Calculated properties

| compound | case | functional | remark | result |
|---|---|---|---|---|
| one Re atom on free-standing monolayer 1H-MoSe2 with one Se vacancy in the upper face | - | rev-vdW-DF2 on r2SCAN+rVV10 geometries | not checked against measurements; the top is a crossing of two electronic states; from below, a trap on the path costs more to leave; assumes that the spin changes freely | Eb(top→bottom) through the sheet, referenced to the landing site 3.59 eV |
| single Cd atom on a suspended 1T-PtSe2 monolayer containing a single Pt vacancy | - | r2SCAN+rVV10 | not checked against measurements; may not be converged; a trap on the path costs more to leave; from below, a trap on the path costs more to leave; leaving the opening costs more; this method shows no barrier at that structure | Eb(top→bottom) through the sheet, referenced to the landing site -0.19 eV |
| one Cs atom on free-standing monolayer GaSe with one Se vacancy in the upper face | - | HSE06+rVV10 on r2SCAN+rVV10 geometries | not checked against measurements; may not be converged | Eb(top→bottom) through the sheet, referenced to the landing site 4.88 eV; ΔE‡ for upward passage through the sheet, relative to the landing site on the lower face 4.79 eV |
| one Si atom on free-standing graphene with a trivacancy | - | HSE06-D3(BJ) on r2SCAN+rVV10 geometries | r2SCAN+rVV10 missed the one such barrier measured; bonds of the sheet break open; the top is no saddle, but the path's highest minimum; only between two bound sites, not for getting free; leaving the opening costs more; partly strain, at r2SCAN+rVV10's lattice constant | energy barrier for passing through the sheet from the landing site 0.00 eV |
| Y adatom on a free-standing 1T-PtS2 monolayer with a nearest-neighbour S divacancy across the layer, one vacancy in the top and one in the bottom face | - | r2SCAN+rVV10 | not checked against measurements; the empty opening is metastable; a trap on the path costs more to leave; leaving the opening costs more | energy barrier for passing through the monolayer from the landing site 1.44 eV |
| one V atom on suspended single-layer 1H-WS2 with one O substituting for S on the upper side | - | rev-vdW-DF2 on r2SCAN+rVV10 geometries | not checked against measurements; assumes that the spin changes freely | Eb(top→bottom) through the sheet, referenced to the landing site 3.07 eV; ΔE‡ for upward passage through the sheet, relative to the landing site on the lower face 2.95 eV |
| one H atom on free-standing monolayer h-BN with a 21.8° tilt grain boundary of pentagons and heptagons containing B–B bonds | the two faces of the relaxed defect are inequivalent, one labelled upper | RPBE-D3(0) on r2SCAN+rVV10 geometries | r2SCAN+rVV10 missed the one such barrier measured; the atom probably desorbs more easily than it passes; partly strain, at r2SCAN+rVV10's lattice constant | penetration barrier from the upper side, relative to the initially adsorbed state 1.64 eV; ΔE‡ for passage from below, landing-site reference 1.19 eV |
| atomic phosphorus (one atom) on free-standing pristine ML 1H-MoS2 | - | rev-vdW-DF2 on r2SCAN+rVV10 geometries | r2SCAN+rVV10 missed the one such barrier measured; the atom probably desorbs more easily than it passes; partly strain, at r2SCAN+rVV10's lattice constant | energy barrier for passing through the sheet from the landing site 3.02 eV |
| one Se atom on free-standing monolayer h-BN with a Stone-Wales defect | the relaxed defect's two sides differ, and one is called the upper | r2SCAN+rVV10 | r2SCAN+rVV10 missed the one such barrier measured; bonds of the sheet break open; new bonds form within the sheet; a lower site may be missing; the atom heals the defect; the atom probably desorbs more easily than it passes | penetration barrier from the upper side, relative to the initially adsorbed state 3.35 eV; ΔE‡ for passage from below, landing-site reference 3.35 eV |
| isolated Zr atom on defective free-standing ML 1T-HfS2 (one V_S, upper S sublayer) | - | rev-vdW-DF2 on r2SCAN+rVV10 geometries | not checked against measurements; may not be converged; from below, a trap on the path costs more to leave | Eb(top→bottom) through the sheet, referenced to the landing site 1.94 eV; ΔE‡ for upward passage through the sheet, relative to the landing site on the lower face 2.32 eV |
| one S atom on free-standing monolayer h-BN with a 21.8° tilt grain boundary of pentagons and heptagons containing B–B bonds | the two faces of the relaxed defect are inequivalent, one labelled upper | r2SCAN+rVV10 | r2SCAN+rVV10 missed the one such barrier measured; bonds of the sheet break open; a lower site may be missing; the atom probably desorbs more easily than it passes | penetration barrier from the upper side, relative to the initially adsorbed state 4.80 eV; ΔE‡ for passage from below, landing-site reference 3.87 eV |
| one Pb adatom on free-standing monolayer 1H-MoS2 with a pore made by emptying the three S columns around one ring | - | RPBE on r2SCAN+rVV10 geometries | not checked against measurements; leaving the opening costs more | energy barrier for passing through the monolayer from the landing site 3.58 eV |
| V adatom on a free-standing 1T-TiS2 monolayer with a nearest-neighbour S divacancy across the layer, one vacancy in the top and one in the bottom face | - | RPBE on r2SCAN+rVV10 geometries | not checked against measurements; the empty opening is metastable; assumes that the spin changes freely | energy barrier for passing through the monolayer from the landing site 1.05 eV |